| compound | symmetry | functional | remark | result |
|---|---|---|---|---|
| manganese iron antimonide Mn4FeSb5 | C222_1, #20 | r²SCAN | - | largest local moment 3.82 Bohr magnetons; J_s 0.96 T; unsigned degree of spin polarisation at E_F 1 %; energy by which FM order is favored over the best competing order 36 meV per magnetic atom |
| MnBO3 | P21/c | r2SCAN+U | - | largest local moment 3.45 Bohr magnetons; J_s 1.02 T; energy by which FM order is favored over the best competing order 10 meV per magnetic atom |
| sodium uranium fluoride Na3UF7 | P4_1, #76 | r2SCAN+U | the magnetic order is undecided | largest local moment 1.66 Bohr magnetons; J_s 0.14 T |
| Cu2SiO4 | I4_1/a, #88 | BEEF-vdW | - | largest local moment 0.53 Bohr magnetons; J_s 0.00 T; energy by which FM order is favored over the best competing order -46 meV per magnetic atom |
| Gd-Au-Sn compound Gd4Au5Sn3 | P-43m, #215 | r²SCAN | - | largest local moment 7.10 Bohr magnetons; J_s 1.11 T; unsigned degree of spin polarisation at E_F 86 %; energy by which FM order is favored over the best competing order 7 meV per magnetic atom |
| Mn3PbN | Pm-3m | r²SCAN | - | largest local moment 3.48 Bohr magnetons; J_s 0.60 T; unsigned degree of spin polarisation at E_F 12 %; energy by which FM order is favored over the best competing order -172 meV per magnetic atom |
| LiCuCr2O6 | R3 | r²SCAN | - | largest local moment 1.51 Bohr magnetons; J_s 0.25 T; unsigned degree of spin polarisation at E_F 100 % |
| lanthanum gadolinium carbide LaGdC4 | Cmmm, #65 | r²SCAN | - | largest local moment 6.96 Bohr magnetons; J_s 0.00 T; unsigned degree of spin polarisation at E_F 0.0 %; energy by which FM order is favored over the best competing order -12 meV per magnetic atom |
| NaMnCrTe2 | P-4m2 | r²SCAN | - | largest local moment 4.20 Bohr magnetons; J_s 0.00 T; energy by which FM order is favored over the best competing order -401 meV per magnetic atom |
| VP2O7 | P2_1, #4 | GGA-PBE | - | largest local moment 0.79 Bohr magnetons; J_s 0.09 T; energy by which FM order is favored over the best competing order 3 meV per magnetic atom |
| Sc3Fe2B3O12 | Ia-3d, #230 | r2SCAN+U | - | largest local moment 3.99 Bohr magnetons; J_s 0.00 T; energy by which FM order is favored over the best competing order -11 meV per magnetic atom |
| uranium titanium oxide U2TiO6 | C2/c, #15 | r²SCAN | the magnetic order is undecided | largest local moment 1.66 Bohr magnetons; J_s 0.41 T; energy by which FM order is favored over the best competing order 1 meV per magnetic atom |
| Eu2H3Cl | P-3m1, #164 | r²SCAN | the magnetic order is undecided | largest local moment 6.64 Bohr magnetons; J_s 1.73 T; energy by which FM order is favored over the best competing order 0.0 meV per magnetic atom |
| sodium vanadium fluoride NaV2F6 | Pc, #7 | r2SCAN+U | the magnetic order is undecided | largest local moment 1.88 Bohr magnetons; J_s 0.50 T; energy by which FM order is favored over the best competing order 1 meV per magnetic atom |
| lanthanum vanadium oxide La3V4O12 | Pmm2, #25 | GGA-PBE | - | largest local moment 0.58 Bohr magnetons; J_s 0.01 T; unsigned degree of spin polarisation at E_F 1 % |
| GdCsSiO4 | I-4, #82 | r²SCAN | the magnetic order is undecided | largest local moment 6.80 Bohr magnetons; J_s 0.52 T; energy by which FM order is favored over the best competing order 0.0 meV per magnetic atom |